First-principles data

one-shot HSE06 on r2SCAN+rVV10 orbitals and geometries gives a free-standing (011) film of 8 cation layers cut from polar orthorhombic (Pca21) HfO2 (polar axis c, in-plane lattice relaxed, with areas as cut, with 1 × (OH⁻ added on the positive face and H⁺ added on the negative face) per 37 Å² cell) (remark: not checked against measurements) a specific surface energy (mean of both faces, relative to the crystal and free H2O at 0 K) of 1.10 J m-2, an energy measured from the monoclinic (P21/c) bulk and a reservoir of free H2O at 0 K of 390.9 meV per cation and a polymorph energy of the bulk from which the slab was cut, measured from the monoclinic (P21/c) bulk of 71.9 meV per cation.
r2SCAN on r2SCAN+rVV10 geometries gives an unsupported (100) nanosheet comprising 6 cationic layers of orthorhombic Pca21-ZrO2 (P ∥ c, 1 HF(ads) per face, 26 Å² cell) (remark: not checked against measurements) a specific surface energy (mean of both faces, relative to the crystal and free HF at 0 K) of 0.05 J m-2, an energy measured from the monoclinic (P21/c) bulk and a reservoir of free HF at 0 K of 64.4 meV per cation, a polymorph energy of the bulk from which the slab was cut, measured from the monoclinic (P21/c) bulk of 50.0 meV per cation and an integral adsorption energy per HF, starting from the uncovered film (negative for exothermic uptake) of -2.331 eV.
LDA on r2SCAN+rVV10 geometries predicts that a substrate-free Hf0.5Zr0.5O2 film 8 cation layers thick, cut parallel to the (112) plane of the tetragonal P42/nmc crystal (indices in the a, b, c = 3.6, 3.6, 5.2 Å setting, Hf/Zr alternating plane by plane, after adsorption of 3 HF per side per 37 Å² cell) (remark: not checked against measurements; it may have no barrier to the lower form; only metastable) has a specific surface energy (mean of both faces, relative to the crystal and free HF at 0 K) of -1.10 J m-2 and an energy measured from the monoclinic (P21/c) bulk and a reservoir of free HF at 0 K of -230.7 meV per cation.
one-shot HSE06 on r2SCAN+rVV10 orbitals and geometries gives a free-standing (001) film of 10 cation layers cut from rutile (P42/mnm) TiO2 (2×2 cell, with 2 × (O replaced by 2 F) on each face per 84 Å² cell) (remark: not checked against measurements) a specific surface energy (mean of both faces, relative to the crystal and free HF and H2O at 0 K) of 0.47 J m-2, a formation energy of the F-substituted slab from the clean slab and HF with loss of H2O, per O replaced by 2 F (negative if favourable) of -2.205 eV and a ΔIP vs. bare film (bulk VBM reference, mean of both surfaces) of 1.63 eV.
one-shot HSE06 on r2SCAN+rVV10 orbitals and geometries predicts that a β-Ga2O3 film (C2/m phase, (-201) orientation, free-standing, 6 cation layers) (orientation referred to a 12.2 Å × 3.0 Å × 5.8 Å cell, 2×1 periodic cell, after adsorption of 1 H2O per 45 Å² on each face) (remark: the same calculation in r2SCAN+rVV10 missed its lab check) has a specific surface energy (mean of both faces, relative to the crystal and free H2O at 0 K) of 0.42 J m-2 and an integral adsorption energy per H2O, starting from the uncovered film (negative for exothermic uptake) of -1.463 eV.
LDA on r2SCAN+rVV10 geometries predicts that a wurtzite AlN (10-10) slab model (space group P63mc, 8 cation layers, no substrate) (adsorbate-free) (remark: not checked against measurements) has a specific surface energy (mean of both faces) of 2.46 J m-2, a total energy with respect to the bulk wurtzite structure (space group P63mc) of 296.3 meV per cation and a magnitude of the vacuum-level step across the film of 0.00 eV.